Calculated properties

When the hexagonal FeGe (0001) surface (space group No. 191) is calculated with r2SCAN meta-GGA, the γ_surf is 1.13 J/m².
When WC-type RuB is calculated with r²SCAN+rVV10, the magnetic moment per atom is 0.00 μB per atom.
When the La₃N₂ (101̄) surface (space group No. 12) is calculated with r²SCAN+rVV10, the γ_surf is 0.78 J/m².
When Al₃Sr₃N₅ (space group No. 2) is calculated with a calculation of effective masses (r²SCAN on HSE06's structure, without spin-orbit coupling), the magnitude of the exchange splitting of the conduction band edge is 0.00 eV, the CB to CB+1 separation ΔE at the CBM k-point is 1.06 eV, the minimum splitting between the top two valence bands near the VBM is 0.10 eV, the minimum eigenvalue of the hole effective-mass tensor is 1.45 m₀, the hole effective mass in the heaviest direction is 5.70 m₀ and the magnitude of the exchange splitting of the valence band edge is 0.00 eV.
We ran r2SCAN meta-GGA on a neutral oxygen vacancy (VO) in Fe₃MgSr₄O₁₂ (space group No. 229) and found that its vacancy-induced change in total magnetic moment is 0.78 Bohr magnetons.
We ran r2SCAN meta-GGA on a neutral Mg vacancy in Mg3Ir2In2 (space group R-3m) (Mg-rich) and found that its formation enthalpy is 1.00 eV.
When ZrCu₂Li₂Se₄ (space group No. 12) is calculated with r²SCAN+rVV10, the volume per atom is 19.1 Å³/atom.
When Sr7GaRu8F48 (space group P1) is calculated with r2SCAN meta-GGA, the calculated band-gap energy is 0.00 eV.
When Pb16O15S (space group P1) (no spin) is calculated with HSE06+D3, the formation energy is -0.99 eV/atom.
We ran r2SCAN meta-GGA on Ta3In (space group P4/mmm) and found that its volume per atom is 18.7 Å³/atom.
We ran r²SCAN+rVV10 on the SnBi₂Se₄ (0001) surface (space group No. 166) and found that its γ_surf is 0.15 J/m².
When Sc₆O₅ (space group No. 12) is calculated with r²SCAN+rVV10, the ρ is 4.40 g/cm³, the energy relative to competing phases is 56 meV per atom, the cohesive energy (E_coh) is 6.51 eV/atom and the density of states at the Fermi energy is 0.47 per eV per atom.
When the Cs₁₀As₂S₈ICl₃ (001) surface (space group No. 8) is calculated with r2SCAN meta-GGA, the γ_surf is 0.11 J/m².
We ran r2SCAN meta-GGA on half-Heusler SnNiHf (space group No. 216) and found that its G-modulus is 86 GPa and its elastic modulus is 215 GPa. Experiment gives SnNiHf (F-43m) a shear modulus of 65.9 GPa (half-Heusler, isotropic polycrystal, printed as c44, RUS) and a Young's modulus of 161.1 GPa (half-Heusler, polycrystal, RUS).
When the Cr₂W (311) surface (space group No. 227) (spin polarization neglected) is calculated with r2SCAN meta-GGA, the γ_surf is 3.47 J/m².
When Cu2CdGeTe2S2 (space group C2) is calculated with an optimally tuned hybrid (PBE-based), the tuned short-range Hartree–Fock exchange fraction is 26.1 % and the second central moment of the Wannier function used in the tuning procedure is 0.74 Å².
We ran r2SCAN meta-GGA on Ba2MoO3F4 (space group Cc) and found that its ρ is 5.25 g/cm³, its energy relative to competing phases is -28 meV per atom and its cohesive energy (E_coh) is 5.54 eV/atom.
We ran HSE06 hybrid DFT on a neutral sulfur vacancy (VS) in SnCdNa₂S₄ (space group No. 82) and found that its vacancy-induced change in total magnetic moment is 0.00 Bohr magnetons.
When the Sn₆NiBa₂ (001) surface (space group No. 38) (spin polarization neglected) is calculated with r2SCAN meta-GGA, the γ_surf is 0.53 J/m².
When the B20 RuGe (210) surface (space group No. 198) is calculated with the study of adsorption in HSE06 (starting from r²SCAN's structures), the O adsorption energy (HSE06) is 0.55 eV, the S adsorption energy (HSE06) is -1.55 eV and the E_ads(O) − E_ads(S) (HSE06) is 2.097 eV.
When Fe₂(CH₄N₂S)₂(NO)₄(S₂O₃) (space group No. 2) is calculated with HSE06 hybrid DFT, the calculated band-gap energy is 3.33 eV.
We ran PBE0 on LiCa₇Zr₈B₁₆O₄₈ (space group No. 1) and found that its calculated band-gap energy is 2.32 eV.
We ran r2SCAN meta-GGA on CaSbF₅ (space group No. 9) and found that its ε_∞ (r2SCAN) is 2.35.
We ran r2SCAN meta-GGA on Ta₁₅OsAg₁₆O₄₈ (space group No. 148) and found that its magnetic moment per atom is 0.00 μB per atom.
When Pd₈Ge₂As (space group No. 167) is calculated with r2SCAN meta-GGA, the magnetic moment per atom is 0.00 μB per atom.
We ran r2SCAN meta-GGA on Sn₂InMg₅Na₂ (space group No. 194) and found that its volume per atom is 27.3 Å³/atom.
We ran r2SCAN meta-GGA on NiWP₈ (space group No. 163) and found that its ρ is 5.53 g/cm³, its energy relative to competing phases is 15 meV per atom, its cohesive energy (E_coh) is 4.24 eV/atom and its density of states at the Fermi energy is 0.17 per eV per atom.
When the (331) surface of CaIn2O4 (space group Fd-3m) is calculated with r2SCAN meta-GGA (remark: may be polar), the γ_surf is 1.44 J/m².
We ran HSE06 hybrid DFT on AgGaTeSe (space group I212121) and found that its calculated band-gap energy is 1.28 eV.
We ran BEEF-vdW on Cu₃Ni₂La₃ (space group No. 63) and found that its formation energy is -0.30 eV/atom.
We ran GGA-PBEsol on the (201) surface of Y4Se3S2 (space group C2/m) and found that its γ_surf is 0.51 J/m².
When the AgNi₂La₂ (011) surface (space group No. 71) (spin polarization neglected) is calculated with r²SCAN+rVV10, the E_vac − E_F is 3.21 eV.